{"formula": "PbFCl-type NdSF", "case": "native Nd interstitial, optimal growth conditions for forming the defect", "xc": "r²SCAN with HSE06 band edges", "remark": "further charges may be stable", "formation energy ΔEf with the Fermi level at the center of the bandgap [eV]": 3.08}
{"formula": "wurtz-kesterite Li2ZnSnSe4", "case": "F at the Se position, site 2a: 0.38 0.33 0.25", "xc": "HSE06", "ε(+1/−1) − Ev [eV]": 1.47, "Ec − ε(+1/−1) [eV]": 1.10}
{"formula": "Zn0.5Mg0.5Te", "sg": "P63mc", "case": "chemically disordered alloy", "xc": "r²SCAN+rVV10", "formation enthalpy [eV atom⁻¹]": -0.76}
{"formula": "ScAsS3", "sg": "Pnma", "case": "F at the S position, 4c site at fractional coordinates (0.49, 0.25, 0.62), growth optimized for forming this defect", "xc": "r²SCAN+rVV10 with HSE06 band edges", "formation energy ΔEf with the Fermi level at the center of the bandgap [eV]": 0.26}
{"formula": "Cs2Ba3Cu2Sb2S10", "sg": "C2/m", "case": "Cs-site vacancy, optimal growth conditions for forming the defect", "xc": "r²SCAN+rVV10 with HSE06 band edges", "remark": "further charges may be stable", "formation energy ΔEf with the Fermi level at the center of the bandgap [eV]": 0.13}
{"formula": "cubic Laves phase TaCr2", "case": "(100) surface, half a plane of Ta termination above 2 Cr", "xc": "r2SCAN", "work function [eV]": 4.08}
{"formula": "VTc", "sg": "Pm-3m", "case": "(110) surface, ending in VTc over VTc", "xc": "r2SCAN", "work function [eV]": 4.71}
{"formula": "Ba2OSe", "sg": "Pmn21", "case": "F on Se's site", "xc": "HSE06", "ε(+1/0) − Ev [eV]": 2.87, "Ec − ε(+1/0) [eV]": 0.03}